Calculated properties

Y3NbO7 (Cmcm) by r2SCAN meta-GGA (remark: doubtful: it includes the strain energy of another functional's geometry) -> heat of formation -3.70 eV/atom
zinc-blende silicon carbide, neutral point defect Vac$_\text{Si}$, C-rich limit, 54-atom supercell by PET-OMat-S (machine-learned potential) -> ΔE$_{f}$ 7.08 eV
Hf2ZrTiO8 (Pmm2), N substituting for O (site 6 of 8), 12.5% N by DFT (PBE) (remark: doubtful) -> maximum spin magnetic moment on a single atom 0.500 μB
LiAg$_{3}$ (P6$_{3}$/mmc), ε$_{biaxial}$ = +3%, strain plane (0001) by revPBE+D3(BJ) -> mean density of states in a window of roughly ±0.4 eV centred on E$_{F}$ 0.287 states/eV per atom
iron, film with its surfaces parallel to the (001) planes, approximately 7 Å thick, with Mn on the outermost Fe sites by WC -> total magnetic moment per atom 2.45 μB per atom
PdPtTe$_{2}$(001) (C2/m), 13.6 Å slab by DFT (PBE) -> calculated E$_{gap}$ 0.00 eV
wilkmanite (Ni3Se4) (C2/m), (001) surface, 5.3 Å film by DFT (PBEsol) -> mean density of states in a window of roughly ±0.2 eV centred on E$_{F}$ 0.827 states/eV per atom
Sr$_{5}$P$_{3}$O$_{12}$ (P$\bar{1}$) by TPSS -> mean density of states in a window of roughly ±0.4 eV centred on E$_{F}$ 0.095 states/eV per atom
potassium lutetium sulfide(11$\bar{2}$0) (R$\bar{3}$m), 4.0 Å slab by HSE06@PBE -> calculated direct gap E$_{g}$,dir 3.989 eV
Ni3ZnPt2 (C2/m) by DFT (PBE) -> heat of formation -0.18 eV/atom
InAl$_{2}$P$_{2}$As(100) (Imm2), 8.0 Å slab by PBE+D3(BJ) (remark: doubtful: it includes the strain energy of another functional's geometry) -> E$_{surf}$ 0.94 J m⁻²
orthorhombic strontium stannate(001) (Pnma), 11.6 Å slab by rSCAN (remark: doubtful: it includes the strain energy of another functional's geometry) -> E$_{surf}$ 1.44 J m⁻²